Computed values

We ran r²SCAN on monoclinic Ga4Hf3O12 (C2/m) and found that its formation energy is -2.9 eV per atom. We ran r²SCAN+rVV10 on Sc2Hf3N6 (C2/m) (no spin) and found that its volume is 11 Å³ per atom. When CsRbNaTlF6 (F-43m) is calculated with r²SCAN, the shear modulus is 22 GPa and the Young's modulus is 56 GPa. We ran r²SCAN on triclinic Na3CuAl4O8 (P1) and found that its bulk modulus is 99 GPa.